First-principles data

We ran r²SCAN + T-matrix on an interstitial zinc atom (Zn_{i}) in 4H-carborundum (4H host, defect charge +2) (remark: not checked against measurements; the defect's scattering is probably a little low; a weak resonance can come from the cell's size) and found that its resonant phonon-scattering frequency is 5.2 THz.

We ran r²SCAN + T-matrix on Se on Si's site in diamond cubic Si (space group Fd-3m) (charge +2) (remark: not checked against measurements) and found that its resonant phonon-scattering frequency is 7.1 THz.

When an interstitial chlorine atom (Cl_{i}) in diamond (carbon) (q = +1) is calculated with r²SCAN + T-matrix (remark: not checked against measurements), the resonant phonon-scattering frequency is 5.6 THz.